Ca2Re3O12 (C2/c) by r2SCAN meta-GGA -> ρ 5.70 g/cc, energy above the convex hull of competing phases 29 meV per atom, cohesive energy of the solid 5.78 eV/atom, total density of states (TDOS) at E_F 0.35 per eV per atom
Bi2Sr4O (No. 107) by r2SCAN+rVV10 -> ρ 5.96 g/cc, energy above the convex hull of competing phases -72 meV per atom, cohesive energy of the solid 3.98 eV/atom
Ta8PdCu (R-3m) by r2SCAN+rVV10 -> ρ 15.78 g/cc, energy above the convex hull of competing phases 185 meV per atom, cohesive energy of the solid 7.36 eV/atom, total density of states (TDOS) at E_F 0.85 per eV per atom
ReAl3O6 (No. 148) by r2SCAN meta-GGA -> ρ 6.65 g/cc, energy above the convex hull of competing phases 149 meV per atom, cohesive energy of the solid 6.24 eV/atom
CrTaB2 (No. 63) by r2SCAN meta-GGA -> ρ 10.74 g/cc, energy above the convex hull of competing phases 5 meV per atom, cohesive energy of the solid 6.61 eV/atom, total density of states (TDOS) at E_F 0.40 per eV per atom
Mo3O8 (No. 12) by r2SCAN+U -> ρ 4.00 g/cc, energy above the convex hull of competing phases 30 meV per atom
6H-aluminum nitride by r2SCAN meta-GGA -> ρ 3.26 g/cc, energy above the convex hull of competing phases 17 meV per atom, cohesive energy of the solid 5.80 eV/atom; vs experiment: AlN (phase not stated): density = 3.26 g/cm³ (298 K, hexagonal); AlN (wurtzite, P63mc): cohesive energy = 5.8 eV per atom
ScKTeS (No. 160) by r2SCAN+rVV10 -> ρ 3.74 g/cc, cohesive energy of the solid 4.39 eV/atom
Pt8Ni8B (No. 139) by r2SCAN meta-GGA -> ρ 15.67 g/cc, energy above the convex hull of competing phases 33 meV per atom, cohesive energy of the solid 5.36 eV/atom, total density of states (TDOS) at E_F 0.78 per eV per atom
PtLi (No. 187) by r2SCAN meta-GGA -> ρ 12.34 g/cc, cohesive energy of the solid 4.27 eV/atom, total density of states (TDOS) at E_F 0.283 per eV per atom
PdBi3 (R-3m) by r2SCAN meta-GGA -> ρ 10.19 g/cc, energy above the convex hull of competing phases 50 meV per atom, cohesive energy of the solid 2.85 eV/atom, total density of states (TDOS) at E_F 0.41 per eV per atom
Ca7GeNb8F48 (R3m) by r2SCAN meta-GGA -> ρ 2.76 g/cc, energy above the convex hull of competing phases 62 meV per atom, cohesive energy of the solid 5.27 eV/atom